Calculated properties

PW91 predicts that SnSi3C2Ge2 in P3m1 has a density of electronic states g(E) within roughly 0.2 eV on either side of the Fermi level of 0.200 states/eV per atom.